Computed values

Within HSE06 on r2SCAN geometries, an O atom (bonded to 2 Ga and 1 Zn at 1.81 to 1.91 Å) in amorphous indium gallium zinc oxide with an atomic ratio of In:Ga:Zn = 1:4:1 (undefected host, quenched structure no. 4) (remark: such values missed their lab check; a learned potential made the glass) is found to have a ¹⁷O quadrupolar coupling constant C_Q of 6.24 MHz. C on the Si site paired with Mg on the Si site in 4H-silicon carbide (4H polytype, charge 0, spin 1, on the hexagonal site of Si and the quasi-cubic site of Si, about C1 symmetry, nucleus: Si with 4 C at 1.86 to 1.89 Å, 1.86 Å from the atom with the most spin) was studied in DD-PBE0 on HSE06 geometries (remark: the ground state is unsure), where its atomic spin population (Voronoi partitioning) equals 0.009 electrons. Within HSE06 on r2SCAN geometries, an extra Ir atom in OSG (SiCOH) in which one quarter of the bridges are CH2 (q = 0, average of the lowest-energy sites of the cells) (remark: not checked against measurements; the glass is a bond-switching model) is found to have a solution energy with a gas-phase Ir atom as reference of -2.82 eV. The band of the Si-O stretch of OH bonded to Si (the lower in wavenumber of 2 such; 2 modes per cell) at the reacting site after the step O-H* + SiMe3(OEt) → O-SiMe2(OEt)* + CH4 on amorphous SiO2 with 4.1 OH per nm² (1.5 nm² cell) was studied in PBEsol (remark: not checked against measurements; one small patch, and a learned potential made the glass; the product may have lower forms; rough, from few k-points), where its integrated IR absorption intensity per cell, summed over both in-plane polarisations equals 640 km/mol. monoclinic P21/c ZrO2 (pinned to the (101) surface mesh of the polar phase at -3% biaxial strain, own lowest-energy film orientation) was studied in HSE06 on r2SCAN+rVV10 geometries (remark: not checked against measurements; the monoclinic phase is strongly distorted), where its highest occupied level relative to that of the polar Pca2_1 film, aligned at the anions equals -0.10 eV and its conduction-band-minimum shift from the polar Pca21 film's value, anion-aligned equals 0.16 eV. Within r2SCAN with HSE06 band edges, interstitial Fe in GaAl3P4 (space group P-43m) (an ordered alloy) (remark: a lower state may be missing; such peaks were too low in GaN) is found to have an emission peak energy for radiative hole capture in charge state 0 of 1.22 eV. SiH2Cl2* on Si-terminated RhSi(011) (MnP prototype, b < a < c) at a preadsorbed Si coverage of 12.6 nm⁻² (surface cell area 1.58 nm²) was studied in r2SCAN+rVV10//rev-vdW-DF2 (remark: the same calculation in rev-vdW-DF2 missed its lab check on clean surfaces; the search may have missed a lower arrangement of the layer), where its binding energy to the surface (negative if bound) equals -0.42 eV. A Ga atom (in CH3Ga; bonded to C, and to 2 N and Ga of the surface) of reacted GaMe3 (split into CH3Ga (on Ga and N) and 2 × CH3 (on Ga)) on pristine GaN (10-10) facet (adsorption density 1.01 nm⁻²) was studied in HSE06 ΔSCF on r2SCAN+rVV10 geometries (remark: its lab check passed, but had no case like this; other products may be lower), where its Ga 2p3/2 binding energy shift relative to the substrate peak equals 1.64 eV. AlAs (aluminum arsenide) (space group F-43m, no. 216) (relaxed [100] tensile loading at a fixed hydrostatic pressure of −2 GPa, stress and strain measured from equilibrium at that pressure) was studied in r2SCAN, where its strain enthalpy at 30% tensile strain equals 538.7 meV per atom, its strain enthalpy at 32.5% tensile strain equals 618.9 meV per atom, its strain enthalpy at 35% tensile strain equals 699.4 meV per atom, its strain enthalpy at 37.5% tensile strain equals 779.3 meV per atom and its strain enthalpy at 40% tensile strain equals 856.5 meV per atom. Within HSE06, interstitial O near the interface of amorphous ZrO2 on amorphous Al2O3 (4.3 Å into the amorphous ZrO2 from interface 1, bonded to 1 O + 2 Zr at charge +2, bonded to 3 Zr at charge -2) (remark: one site in one model; shallow levels aren't counted; includes a wider rearrangement of the stack; the defect moves or rebonds away from this site; its depth differs with its charge) is found to have a thermodynamically stable charge state with E_F at the valence band maximum of amorphous ZrO2 of 2 e and a q at E_F = E_CBM of amorphous ZrO2 of -2 e. Sn on Si's site next to interstitial Ni in diamond cubic Si (space group Fd-3m) (charge +1, spin 1/2, about Cs symmetry) was studied in HSE06 (remark: sensitive to the k-mesh), where its integrated spin density summed over all Ni sites equals 0.44 electrons, its integrated spin density summed over all Si sites equals 0.45 electrons and its integrated spin density summed over all Sn sites equals 0.11 electrons. An Au interstitial defect in wurtzite beryllium oxide (space group P6_3mc, no. 186) was studied in r2SCAN, where its Bader charge on Au for defect charge state q = +4 equals 1.35 e, its Bader charge on Au for defect charge state q = +3 equals 1.09 e, its Bader charge on Au for defect charge state q = +2 equals 0.75 e and its Bader charge on Au for defect charge state q = +1 equals 0.23 e. an Ge atom dissolved interstitially in amorphous Ta3N5 (q = +4, E_F = E_g/2 above the VBM, average of the lowest-energy sites of all cells) was studied in r2SCAN (remark: not checked against measurements; a learned potential made the glass), where its solution energy relative to bulk Ge equals -1.41 eV and its solution energy with a gas-phase Ge atom as reference equals -5.29 eV. Within HSE06 ΔSCF, an O atom (bonded to 1 Si at 1.63 Å, 1 Hf at 2.08 Å and 1 Zr at 2.34 Å; 3.2 Å from the defect's centre; at the interface) at an O vacancy with added F (charge 0; spin moment 1 μB; 0.7 Å into the orthorhombic Hf0.5Zr0.5O2 from the interface) in a stack of o-phase Hf0.5Zr0.5O2(100) on an amorphous SiO2 layer (remark: atoms' shifts narrowly missed their lab check; one small model of the interface; the alloy is an ordered stand-in; the mean of any spin-split line) is found to have a ΔE_B(O 1s) relative to the mean defect-free o-Hf0.5Zr0.5O2 line of 0.28 eV. Within r2SCAN-D4/SMD//B3LYP-D4, the rupture of the Si–N bond of Si(NH2)2(OH)-N(SiH3)2 (a molecular model of silicon nitride) by the HF2⁻ anion together with the NH4⁺ cation in water (associative mechanism, 3 additional explicit waters, preformed etchant complex at 1 mol/L) (remark: this method missed its lab check) is found to have a ΔG_PC relative to isolated reactants (T = 25 °C) of -62.8 kJ/mol. Pca2₁ Hf0.75Zr0.25O2 with 3.12% Ti on the cation sites (0 GPa, one Hf23Zr8TiO64 quasirandom supercell, spatially uniform +P to −P switching, cross-plane oxygen motion through Pbcm) was studied in LDA (remark: the same calculation in r2SCAN+rVV10 missed its lab check; real films switch at far lower fields), where its theoretical intrinsic coercivity from the steepest slope of the polarization-reversal path, forward equals 16.7 MV/cm and its E_c (intrinsic, max. path slope, backward) equals 16.8 MV/cm.